DFT results

LC-ωPBE-D3(BJ)/SMD//B3LYP-D4 gives the aqueous cleavage of the Hf-O bond of Hf(OH)3-OHf(OH)3 (a cluster model of HfO2) by OH⁻ (3 further explicit waters, etchant at 1 mol/L, hydrolysis) (remark: this method missed its lab check; the change with temperature is unreliable; the metal has fewer neighbors than in many solids, so may react far more easily than its film; the metal may hold too few waters; ωB97M-V's barriers on metals are below measured ones; forms with a further bridge, which can be much lower, were left out) a base-10 logarithm of the per-bond Eyring rate in s⁻¹ at 80 °C and an etchant concentration of 1 mol L⁻¹ of 4.4.

PBE0-D3(BJ)/SMD//B3LYP-D4 predicts that the aqueous cleavage of the Si-N bond of Si(SiH3)(NH2)2-NHSiH3 (a cluster model of silicon-rich nitride) by water (helped by H3PO4) (explicit solvation by 3 further H2O, 1 mol dm⁻³ etchant, by an associative mechanism) (remark: this method missed its lab check; the change with temperature is unreliable; probably overstates the barrier, as another protonated group would leave first; ωB97M-V's Si-N barriers are far below those from measured etch rates) has a base-10 logarithm of the per-bond Eyring rate in s⁻¹ at 80 °C and an etchant concentration of 1 mol L⁻¹ of 5.3 and a base-10 logarithm of the per-bond Eyring rate in s⁻¹ at 160 °C and an etchant concentration of 1 mol L⁻¹ of 6.4.

LC-ωPBE-D3(BJ)/SMD//B3LYP-D4 gives HCl-mediated Y–O bond scission in the Y2O3 model cluster Y(OH)F(H2O)-OY(OH)2(H2O) in water (3 more waters included explicitly, 1 mol dm⁻³ etchant with its components already associated, metal first takes up the new ligand) (remark: this method missed its lab check; the change with temperature is unreliable; the metal has fewer neighbors than in many solids, so may react far more easily than its film; the metal may hold too few waters; ωB97M-V's barriers on metals are below measured ones; forms with a further bridge, which can be much lower, were left out) a per-bond log10 TST rate (rate in s⁻¹) for 1 M preassociated etchant at T = 80 °C of 5.5.

LC-ωPBE-D3(BJ)/SMD//B3LYP-D4 predicts that H3O⁺-mediated Si–N hydrolysis in the SiN_x cluster model Si(OH)3-NH2 in aqueous acid (explicit solvation by 3 further H2O, 1 mol dm⁻³ etchant, by an associative mechanism) (remark: this method missed its lab check; the change with temperature is unreliable; ωB97M-V's Si-N barriers are far below those from measured etch rates) has a base-10 logarithm of the per-bond Eyring rate in s⁻¹ at 80 °C and an etchant concentration of 1 mol L⁻¹ of 8.0 and a base-10 logarithm of the per-bond Eyring rate in s⁻¹ at 160 °C and an etchant concentration of 1 mol L⁻¹ of 6.9.